First-principles data

Q: What does r2SCAN+rVV10 on rescaled rev-vdW-DF2 geometries give for Ge_Al in NiAl(110) (Al/Ni-terminated, site depth 4.2 Å) (remark: the same calculation in rev-vdW-DF2 missed its lab check on pure metals)?
A: The energy to replace one aluminum atom with germanium using the elemental solids as reservoirs is 1.10 eV.

Q: What does BEEF-vdW on rescaled rev-vdW-DF2 geometries give for a single Ir_Si defect in the first atomic layer of Ni/Si-terminated NiSi(111) (b < a < c setting, Ir relaxes off-site) (remark: the same calculation in rev-vdW-DF2 missed its lab check on pure metals; a host atom moved far off its site)?
A: The energy to replace one silicon atom with iridium using the elemental solids as reservoirs is 0.80 eV and the E_seg (vs. equivalent site 4.9 Å deep, negative when this site is preferred) is -1.05 eV.

Task: estimate the BEEF-vdW on rescaled rev-vdW-DF2 geometries result for Ni-terminated δ-Ni2Si(100) with Al substituted for one Si atom 3.1 Å below the surface (axis convention b < a < c) (remark: the same calculation in rev-vdW-DF2 missed its lab check on pure metals; the clean slab may be magnetic).
Answer: energy to replace one silicon atom with aluminum using the elemental solids as reservoirs 0.15 eV

Task: estimate the BEEF-vdW on rescaled rev-vdW-DF2 geometries result for Ge in place of one Mo atom 4.6 Å below the Mo(100) surface (remark: the same calculation in rev-vdW-DF2 missed its lab check on pure metals).
Answer: energy to replace one molybdenum atom with germanium using the elemental solids as reservoirs 0.45 eV

Task: estimate the RPBE on rescaled rev-vdW-DF2 geometries result for substitutional P on one Si site 0.4 Å below the Si-terminated ZrSi2(021) surface (axes c < a < b) (remark: the same calculation in rev-vdW-DF2 missed its lab check on pure metals).
Answer: substitutional impurity formation energy (μ_P set by gaseous PH3 minus 3/2 H2, μ_Si by bulk solid Si) -0.89 eV and E_seg (vs. equivalent site 5.3 Å deep, negative when this site is preferred) -0.79 eV

Task: estimate the BEEF-vdW on rescaled rev-vdW-DF2 geometries result for Pt in place of one Ti atom 1.0 Å below the Si-terminated C49-TiSi2(021) surface (axes a < c < b) (remark: the same calculation in rev-vdW-DF2 missed its lab check on pure metals; the real surface would probably be partly covered by its own adatoms).
Answer: energy to replace one titanium atom with platinum using the elemental solids as reservoirs 0.80 eV and E_seg (vs. equivalent site 4.5 Å deep, negative when this site is preferred) -1.71 eV

Q: What does RPBE on rescaled rev-vdW-DF2 geometries give for substitutional Ti on one Si site 0.4 Å below the Si-terminated NbSi2(10-12) surface (remark: the same calculation in rev-vdW-DF2 missed its lab check on pure metals)?
A: The energy to replace one silicon atom with titanium using the elemental solids as reservoirs is 0.96 eV and the E_seg (vs. equivalent site 4.1 Å deep, negative when this site is preferred) is -0.03 eV.

Task: estimate the BEEF-vdW on rescaled rev-vdW-DF2 geometries result for a single Pt-for-Mo substitution 2.4 Å under the terminating Si plane of Mo3Si(110) (remark: the same calculation in rev-vdW-DF2 missed its lab check on pure metals).
Answer: energy to replace one molybdenum atom with platinum using the elemental solids as reservoirs 0.72 eV and E_seg (vs. equivalent site 4.1 Å deep, negative when this site is preferred) -0.41 eV

Task: estimate the BEEF-vdW on rescaled rev-vdW-DF2 geometries result for one iodine atom incorporated on the molybdenum sublattice of tetragonal MoSi2 at 5.0 Å below the silicon-terminated (112) face (remark: the same calculation in rev-vdW-DF2 missed its lab check on pure metals; metastable, as a structure with a displaced host atom lies lower).
Answer: substitution energy ΔE_sub (I source: HI gas minus 0.5 H2, Mo sink: solid Mo) 7.90 eV

Q: What does PBEsol on r2SCAN geometries give for amorphous Ni60Nb40 with one Ni atom replaced by Al (site average) (remark: not checked against measurements; a learned potential made the glass; only 2 sites gave a value)?
A: The site-substitution energy against elemental bulk Al and Ni is -0.08 eV.

Q: What does r2SCAN+rVV10 on rescaled rev-vdW-DF2 geometries give for Si in place of one Cu atom 3.5 Å below the Al-terminated θ-CuAl2(001) surface (remark: the same calculation in rev-vdW-DF2 missed its lab check on pure metals; run without spin, though it may be magnetic)?
A: The energy to replace one copper atom with silicon using the elemental solids as reservoirs is 1.11 eV.

Task: estimate the BEEF-vdW on rescaled rev-vdW-DF2 geometries result for Sb in place of one Al atom 1.1 Å below the Al-terminated Al3Ti(110) surface (remark: the same calculation in rev-vdW-DF2 missed its lab check on pure metals).
Answer: substitutional impurity formation energy (μ_Sb set by gaseous SbH3 minus 3/2 H2, μ_Al by bulk solid Al) -1.29 eV and E_seg (vs. equivalent site 4.0 Å deep, negative when this site is preferred) -0.62 eV

Task: estimate the DFT-r2SCAN result for Ru on Ni's site in amorphous Ni50Zr50 (mean over sites) (remark: not checked against measurements; a learned potential made the glass; only 2 sites gave a value).
Answer: site-substitution energy against elemental bulk Ru and Ni -0.22 eV

Task: estimate the r2SCAN+rVV10 on rescaled rev-vdW-DF2 geometries result for a substitutional In impurity at a lattice site 5.2 Å beneath the (110) surface of Rh (remark: the same calculation in rev-vdW-DF2 missed its lab check on pure metals).
Answer: substitutional impurity formation energy (μ_In set by gaseous InH3 minus 3/2 H2, μ_Rh by bulk solid Rh) -2.45 eV

Task: estimate the rev-vdW-DF2 result for the IrAl(110) slab with one Ge atom substituted at the Ir site 2.3 Å below its Al/Ir-terminated surface (remark: this method missed its lab check on pure metals).
Answer: energy to replace one iridium atom with germanium using the elemental solids as reservoirs 2.32 eV and E_seg (vs. equivalent site 4.4 Å deep, negative when this site is preferred) -0.94 eV

Task: estimate the BEEF-vdW on rescaled rev-vdW-DF2 geometries result for As in place of one Si atom 2.1 Å below the Ru/Si-terminated CsCl-type RuSi(110) surface (remark: the same calculation in rev-vdW-DF2 missed its lab check on pure metals).
Answer: substitutional impurity formation energy (μ_As set by gaseous AsH3 minus 3/2 H2, μ_Si by bulk solid Si) 0.78 eV and E_seg (vs. equivalent site 4.2 Å deep, negative when this site is preferred) 0.03 eV